DFT results

Al2As4Sr3 [Pnma] by HSEsol => net magnetic moment μ 0.00 Bohr magnetons per atom
Ge2O5W [P21/c] by r²SCAN+rVV10 => net magnetic moment μ 0.00 Bohr magnetons per atom
AlB6O18Sr6Y [R-3] by r2SCAN => κL along a at room temperature (BTE, r2SCAN) 2.30 W/(m K), κ_lat,b (300 K, BTE, r2SCAN) 2.30 W/(m K), c-axis κ_lat at room temperature from first-principles Boltzmann transport (r²SCAN) 2.57 W/(m K), phonon mean free path at 50% cumulative lattice thermal conductivity at room temperature (BTE, r2SCAN) 24.4 nm, direction-averaged phonon thermal conductivity of the isotopically pure crystal at room temperature from the Boltzmann transport equation with r2SCAN 2.41 W/(m K), fractional four-phonon contribution to the inverse lifetime of heat-carrying phonons at room temperature from Boltzmann transport theory at the r2SCAN level 8.8 %
Bi2SrTe4 [R-3m] by Boltzmann equation in r²SCAN+rVV10 => fraction of the phonon thermal conductivity carried by interband tunneling at room temperature (r2SCAN BTE) 6.00 %, highest-to-lowest directional ratio of lattice thermal conductivity κl at room temperature obtained by solving the BTE with r2SCAN force constants 2.89, lattice contribution to the thermal conductivity along the least conducting axis at room temperature, calculated by solving the BTE with the r²SCAN functional 0.81 W/(m K), average phonon linewidth-to-frequency ratio at room temperature from the Boltzmann transport equation with r2SCAN 1.90 %, lattice thermal conductivity (κxx + κyy + κzz)/3 at room temperature (r2SCAN, BTE) 1.84 W/(m K)
AlN3Sr3 [P63/m] by HSE06 => calculated direct gap Eg^dir 1.41 eV
triclinic silver dimolybdate by Boltzmann equation in r²SCAN => mean relative phonon linewidth at room temperature (r2SCAN) 11.0 %
Ba2TiOF6 [Cc] by r²SCAN+U+rVV10 => absolute VBM offset between spin channels 0.00 eV, VB1–VB2 splitting at the VBM 0.06 eV
AgGaMg2Te4 [I-42m], temperature: 300, grain: 2 by Boltzmann equation in r²SCAN+rVV10 => lattice thermal conductivity (κxx + κyy + κzz)/3 at room temperature (r2SCAN, BTE) 2.55 W/(m K), lattice contribution to the thermal conductivity along the least conducting axis at room temperature, calculated by solving the BTE with the r²SCAN functional 2.46 W/(m K), highest-to-lowest directional ratio of lattice thermal conductivity κl at room temperature obtained by solving the BTE with r2SCAN force constants 1.06, average phonon linewidth-to-frequency ratio at room temperature from the Boltzmann transport equation with r2SCAN 1.57 %, fraction of the phonon thermal conductivity carried by interband tunneling at room temperature (r2SCAN BTE) 2.90 %, orientationally averaged lattice thermal conductivity κ_lat for 2 nm grains at room temperature from the Boltzmann transport equation with r2SCAN 0.332 W/(m K)
BiSb3Te6 [R3m], temperature: 300, bands: hse06, doping: 19 by Boltzmann transport at a constant relaxation time (r²SCAN's bands fitted to HSE06's, with spin-orbit coupling) => CRTA Seebeck coefficient α at nh = 10¹⁹ cm⁻³ and T = 300 K 229 uV/K, conductivity mass of holes (p = 10¹⁹ cm⁻³, T = 300 K) 0.10 m₀, Nv*K* (p-type, 10¹⁹ cm⁻³, 300 K) 13.6, peak thermoelectric power factor (PF) for holes at room temperature with a constant relaxation time of 10 fs 19.6 μW/(cm K²), (S²σ)_max for hole doping along the highest-PF axis (CRTA, τ = 10 fs, T = 300 K) 23.4 μW/(cm K²), p-type power factor anisotropy at room temperature (best-axis peak over worst-axis value at the same doping) 1.9
gallium niobate [C2/m] by r2SCAN => r2SCAN-BTE phonon thermal conductivity at room temperature, maximised over all directions 11.15 W/(m K)
Ti4ZnBi2 [I4/mcm] by r2SCAN => net magnetic moment μ 0.70 Bohr magnetons per atom
SSeSi [P21/c] by vdW-DF-cx => volume per atom 24.6 A^3/atom
ordered FeGe0.5Si0.5 [P4/mmm] by r2SCAN => root-mean-square band velocity at EF 7.48 10⁵ m/s, plasma frequency along the a axis 3.79 eV, plasma frequency along the b axis 3.79 eV, Drude plasma frequency for E ∥ c 3.68 eV
beryllium sulfate [I-4] by r²SCAN+rVV10 => ρ 2.59 g/cm³, E_compound − E_competing phases -174 meV/atom, atomisation energy per atom 5.05 eV/atom; vs measured: density = 2.5 g/cm³ (tetragonal, 298 K)
mullite-type Bi2Fe4O9, gap: own, wavelength: 700, thickness: 200 by r²SCAN+U => calculated offset of the absorption edge above Eg 0.14 eV, calculated EP at the smallest direct gap 0.02 eV, real part of the complex refractive index at 700 nm 2.42, birefringence Δn at 700 nm 0.068
Hf3C2O [C2/m] by r²SCAN+rVV10 => ΔEf -1.72 eV/atom
Al2NSc6 [Fm-3m] by r2SCAN => ΔEf -0.75 eV/atom
BeS5Zn4 [I-4m2] by r²SCAN+rVV10 => volume per atom 18.3 A^3/atom
Ag2CdSnSe2S2 [C2], (11-1) surface by r2SCAN => γ_surf 0.33 J/m²
In4SnTe7 [Pmn21] by r²SCAN+rVV10 => calculated VBM–CBM gap 1.11 eV
cadmium telluride by B3LYP => ΔEf -0.65 eV/atom; vs measured: formation enthalpy = -24 kcal/mol (300 K)
GePt2Rh [Fmmm] by r2SCAN => ρ 15.89 g/cm³, E_compound − E_competing phases 37 meV/atom, atomisation energy per atom 5.50 eV/atom, density of states at the Fermi level 0.85 per eV per atom
BiS3Sb [Pnma] by HSE06 => calculated VBM–CBM gap 1.71 eV
Hf3Si2 [P4/mbm] by r²SCAN, for the best-conducting or the mean polarisation (remark: above a zero of ε1 at 1.18 eV that is too damped to count) => lowest plasmon energy for the most conductive or the average polarisation 18.75 eV